F occupying the oxygen site in underdense a-InGaZnO4 (ρ = 5.53 g cm⁻³), on the oxygen site formerly bound to gallium at 1.90 Å, zinc at 2.02 and 2.12 Å and indium at 2.11 Å, Fermi energy at the conduction band edge, with respect to ½F2 and ½O2
functional: r2SCAN
remark: a learned potential made the glass; not checked against measurements; one site in one model
E^f (q = +1): -1.05 eV

amorphous In-Ga-Zn oxide (In:Ga:Zn = 2:3:1), O atom (neighbours In at 2.10 Å (which has 5 O), In at 2.13 Å (5 O), In at 2.22 Å (6 O), In at 2.31 Å (6 O)), defect-free, quenched sample 2
functional: HSE06 ΔSCF on r2SCAN geometries
remark: not checked against measurements; a learned potential made the glass
O 1s core-level shift (CLS) from the mean O binding energy in the pristine film: -0.10 eV

Sb-doped 3C-SiC (F-43m) with 3.7% of the C sites substituted (1.8×10²¹ cm⁻³), regularly spaced neutral dopants, constrained to the pristine r2SCAN cell, no SO coupling
functional: LAK on r2SCAN geometries
remark: not checked against measurements
impurity scattering potential for electrons (rms matrix element times cell volume) at q = 0.96 Å⁻¹ and 0.89 eV from the conduction band edge: 130 eV Å³

Mo(NH2)Br2 on β-Mo2N(001) with both Mo and N atoms in the terminating layer
functional: RPBE//rev-vdW-DF2
remark: the same calculation in rev-vdW-DF2 missed its lab check; some starts fell apart, so it may be short-lived
energy of formation from Mo(s), HBr(g), NH3(g) and H2(g): -2.26 eV

amorphous Ta2O5 film surface with an areal OH density of 4.7/nm², MoCl5 adsorbed on a full inhibitor layer of (dimethylamino)trimethylsilane (bound by SiMe3(NMe2) + H* → SiC3H9* + C2H7N; 3.9 per nm²), 1.27 nm² supercell
functional: r2SCAN+rVV10
remark: not checked against measurements; one patch of a glass that a learned potential made; the slab has a lower form
adsorption energy for molecular (undissociated) adsorption, negative if favourable: -0.52 eV

(0001)-oriented α-Al2O3 with a hydroxylated surface, 15.3 bridge-bonded OH per nm², reaction O-H* + ZrCl4 → O-ZrCl3* + HCl (first ligand exchange), 1.37 nm² surface cell
functional: HSE06-D3(BJ)//r2SCAN+rVV10
remark: not checked against measurements
precursor-state adsorption energy before reaction (negative = bound): -2.97 eV
overall reaction energy at the best site found, separated reactants to separated products: -2.11 eV

SiO2(101) (α-cristobalite) with 4.9 F nm⁻², ligand transfer F* + AlCl2(CH3) → Cl* + AlFCl(CH3), which hands Cl to a top Si atom (originally bonded to 3 O and 1 F), 1.63 nm² surface cell
functional: r2SCAN+rVV10
Bader charge on the reacting Si atom in the transition state: 3.31 e
Bader charge on the reacting F atom in the transition state: -0.92 e
Bader charge on the reacting Al atom in the transition state: 2.45 e
Bader charge on the reacting Cl atom in the transition state: -0.78 e

Ni/Si-terminated NiSi(111) with adsorbed CH3CHNHCH3
functional: rev-vdW-DF2
shortest C–Si bond length between adsorbate and surface: 1.96 angstrom
shortest N–Si bond length between adsorbate and surface: 2.06 angstrom
r(C–C) within the adsorbate: 1.52 angstrom
longest carbon-nitrogen bond length in the adsorbate: 1.51 angstrom

near-interface Si dangling bond with two C and one N back-bonds at nitrided SiO2 on 4H-SiC(11-20), 0.6 Å into the 4H-SiC from interface 1, total charge 0, reaction: Si-F + H2O → Si-OH + HF
functional: r2SCAN
remark: one path at one site in one model; an end point may not be fully relaxed; the reactants have a lower arrangement; not checked against measurements
initial-state energy relative to the isolated neutral passivated site and gas-phase H2O: 0.34 eV

near-interfacial H_i defect in an a-SiO2/a-InGaZnO4 stack, 4.0 Å inside a-InGaZnO4 from interface 2, coordinated by 1 O (q = +1) or 1 Ga (q = -1)
functional: HSE06
remark: one site in one model; one charge is only metastable; its depth differs with its charge; this method missed its lab check
+1/-1 trap level above the valence band edge of amorphous SiO2: 4.90 eV
thermodynamic transition level (+1/-1), energy below the conduction band minimum of amorphous SiO2: 2.58 eV

dissociation of adsorbed CHNH2 into adsorbed CHNH and H on Pt(111)
functional: r2SCAN+rVV10//rev-vdW-DF2
remark: the same calculation in rev-vdW-DF2 missed its lab check
activation barrier relative to the adsorbed reactant: 1.03 eV

zinc selenide (ZnSe), B replacing Zn, +1 charge state, excluding phonon scattering by free carriers
functional: HSE06 (partly with r2SCAN force constants) + T-matrix and Boltzmann transport
remark: the same calculation in r2SCAN missed its lab check on dopants that give free carriers; the defect's scattering is probably a little low
critical defect concentration for a 10% drop in κL at 300 K: 3.3e+19 cm^-3
critical defect concentration for a 50% drop in κL at 300 K: 6.1e+20 cm^-3

amorphous HfO2 film surface with an areal OH density of 6.7/nm², reaction O-H* + Hf(NMe2)4 → O-Hf(NMe2)3* + HNMe2 (Hf(NMe2)4 = tetrakis(dimethylamido)hafnium) at a full inhibitor layer of acetylacetone (enol) (bound by Hacac + OH* → C5H7O2* + H2O; 3.3 per nm²), less one molecule per cell,, 1.19 nm² supercell
functional: ωB97M-V//r2SCAN+rVV10
remark: not checked against measurements; a surface atom is drawn up, over an unknown barrier; one patch of a glass that a learned potential made
energy of the adsorbed products relative to the separated reactants: -0.50 eV
overall reaction energy, separated reactants to separated products: 0.24 eV

the aqueous oxidation of the Ge-H bond of GeH(GeH3)2-H (a cluster model of germanium) by HO2⁻, no further explicit waters, etchant at 1 mol/L, one-step oxidation
functional: ωB97M-V/SMD//B3LYP-D4
remark: this method missed its lab check; probably too high, as this functional overestimates saddles with a long O-O bond; with so few waters the separated reactants lie too high, so the etchant seems too reactive
free energy of activation (ΔG‡) measured from the separate reactants for rupture of the Ge-H and O-O bonds to give new Ge-O and H-O bonds at 25 °C: 113.7 kJ/mol

a-InGaZnO (In:Ga:Zn = 1:3:6), O atom (bonded to 1 In, 1 Ga and 2 Zn; 2.56 Å from the defect) at an O vacancy holding one H (charge -1; as H on metal; the missing O was bonded to 1 Ga and 2 Zn; nearest metals Ga at 1.5 Å, Zn at 1.7 Å, Zn at 1.8 Å, Zn at 2.7 Å and Ga at 3.3 Å)
functional: r2SCAN
remark: such values missed their lab check; a learned potential made the glass; metals trap two of the electrons, and in HSE06 such forms are almost never as stable as charge +1
nuclear quadrupole coupling constant C_Q of ¹⁷O: -2.60 MHz
quadrupolar asymmetry: 0.46

T-phase (P4mm) BaTiO3 (001) layer between two grounded Al (001) contacts, 17 cation planes thick, ending in BaO, fcc Al strained to fit the film, abrupt single-domain model, planes counted from the interface that the polarization points away from
functional: r2SCAN+rVV10
remark: not checked against measurements; an electrode reconstructed
DOS(EF) of cation plane 1: 0.010 per eV per cation
DOS(EF) of cation plane 2: 0.60 per eV per cation
DOS(EF) of cation plane 3: 0.0067 per eV per cation
DOS(EF) of cation plane 4: 0.50 per eV per cation
DOS(EF) of cation plane 5: 0.0064 per eV per cation
DOS(EF) of cation plane 6: 0.53 per eV per cation